Simulation summary

## SiF2N(CH3)2 adsorbed on the Co/Si-terminated CoSi(100) surface
rev-vdW-DF2 results
shortest bond from adsorbate N to surface Si: 1.98 Å
shortest bond from adsorbate Si to surface Co: 2.16 Å
shortest bond from adsorbate Si to surface Si: 2.76 Å
C-N bond length within the adsorbate: 1.49 Å
N-Si bond length within the adsorbate: 1.90 Å
Si-F bond length within the adsorbate: 1.62 Å

## CH3N* on Si-terminated t-MoSi2(112)
rev-vdW-DF2 results
shortest bond from adsorbate N to surface Si: 1.80 Å
shortest bond from adsorbate N to surface Mo: 2.26 Å
C-H bond length within the adsorbate: 1.10 Å
C-N bond length within the adsorbate: 1.48 Å

## atomic N adsorbed on bare NiSi(010), in the setting Pnma, whose b is the shortest axis, coverage 0.89 per nm²
vdW-DF2 results
remark: the thin slab distorts; the surface is metastable, as it has a lower form
shortest bond from adsorbate N to surface Si: 1.74 Å